DFT results

PET-OMAD-S (machine-learned potential) predicts that intermetallic YSc<sub>2</sub>Rh<sub>3</sub> in P4/mmm has a c<sub>44</sub> of 48.37 GPa, a VRH Poisson's ratio of 0.349, a polycrystalline longitudinal sound velocity of 4.869 km s⁻¹, a polycrystalline transverse sound velocity of 2.347 km s⁻¹ and a Debye temperature Θ<sub>D</sub> from the average sound velocity of 304.5 K.
PBEsol predicts that intermetallic AgHfPd in P4/nmm has a c<sub>44</sub> of 77.88 GPa and a VRH Poisson's ratio of 0.349.
PET-MAD-S 1.6 (machine-learned potential) gives intermetallic Ti<sub>2</sub>ZnPb in P4/mmm a c<sub>44</sub> of 67.91 GPa, a VRH Poisson's ratio of 0.300, a polycrystalline longitudinal sound velocity of 4.321 km s⁻¹, a polycrystalline transverse sound velocity of 2.310 km s⁻¹ and a Debye temperature Θ<sub>D</sub> from the average sound velocity of 293.8 K.
PET-OMAD-S (machine-learned potential) gives Ti3V3C4Si2 in P3m1 a c<sub>44</sub> of 181.2 GPa, a VRH Poisson's ratio of 0.221, a polycrystalline longitudinal sound velocity of 8.722 km s⁻¹, a polycrystalline transverse sound velocity of 5.222 km s⁻¹ and a Debye temperature Θ<sub>D</sub> from the average sound velocity of 773.9 K.
MACE-MPA-0 (machine-learned potential) gives Ta<sub>3</sub>MoZn<sub>2</sub>C<sub>2</sub> (tantalum molybdenum zinc carbide) in P3m1 a c<sub>44</sub> of 104.1 GPa, a VRH Poisson's ratio of 0.284, a polycrystalline longitudinal sound velocity of 5.147 km s⁻¹, a polycrystalline transverse sound velocity of 2.826 km s⁻¹ and a Debye temperature Θ<sub>D</sub> from the average sound velocity of 387.2 K.
PET-OMat-S+D3(BJ) (machine-learned potential) predicts that MgZn7S5Se3 in P3m1 has a c<sub>44</sub> of 22.87 GPa, a VRH Poisson's ratio of 0.318, a polycrystalline longitudinal sound velocity of 4.933 km s⁻¹, a polycrystalline transverse sound velocity of 2.549 km s⁻¹ and a Debye temperature Θ<sub>D</sub> from the average sound velocity of 308.0 K.
SevenNet-0 (machine-learned potential) gives Y<sub>2</sub>RuTe (yttrium ruthenium telluride) in R-3m a c<sub>44</sub> of 25.76 GPa, a VRH Poisson's ratio of 0.364, a polycrystalline longitudinal sound velocity of 3.522 km s⁻¹, a polycrystalline transverse sound velocity of 1.627 km s⁻¹ and a Debye temperature Θ<sub>D</sub> from the average sound velocity of 182.9 K.
PET-OMat-S+D3(BJ) (machine-learned potential) gives LiSr2CuO4 in P4/mmm a c<sub>44</sub> of 52.02 GPa, a VRH Poisson's ratio of 0.252, a polycrystalline longitudinal sound velocity of 6.029 km s⁻¹, a polycrystalline transverse sound velocity of 3.472 km s⁻¹ and a Debye temperature Θ<sub>D</sub> from the average sound velocity of 486.8 K.
PET-MAD-S 1.6 (machine-learned potential) gives Rb<sub>2</sub>NbSeBr<sub>5</sub> in I4mm a c<sub>44</sub> of 6.69 GPa, a maximum zone-centre phonon frequency ω<sub>max</sub> of the modelled cell of 340.8 cm⁻¹, a VRH Poisson's ratio of 0.312, a polycrystalline longitudinal sound velocity of 2.313 km s⁻¹, a polycrystalline transverse sound velocity of 1.210 km s⁻¹ and a Debye temperature Θ<sub>D</sub> from the average sound velocity of 126.1 K.
MACE-MPA-0 (machine-learned potential) gives TiPt<sub>5</sub>P (titanium platinum phosphide) in P4/mmm a c<sub>44</sub> of 50.10 GPa, a VRH Poisson's ratio of 0.360, a polycrystalline longitudinal sound velocity of 4.219 km s⁻¹, a polycrystalline transverse sound velocity of 1.971 km s⁻¹ and a Debye temperature Θ<sub>D</sub> from the average sound velocity of 265.4 K.
MACE-MPA-0 (machine-learned potential) gives intermetallic BaMgAg<sub>2</sub> in R-3m a c<sub>44</sub> of 11.00 GPa, a VRH Poisson's ratio of 0.255, a polycrystalline longitudinal sound velocity of 2.905 km s⁻¹, a polycrystalline transverse sound velocity of 1.667 km s⁻¹ and a Debye temperature Θ<sub>D</sub> from the average sound velocity of 178.2 K.
HSE06 gives intermetallic Rh<sub>3</sub>Al<sub>5</sub> in P-6m2 a c<sub>44</sub> of 13.64 GPa, a VRH Poisson's ratio of 0.395, a polycrystalline longitudinal sound velocity of 5.196 km s⁻¹, a polycrystalline transverse sound velocity of 2.163 km s⁻¹ and a Debye temperature Θ<sub>D</sub> from the average sound velocity of 297.7 K.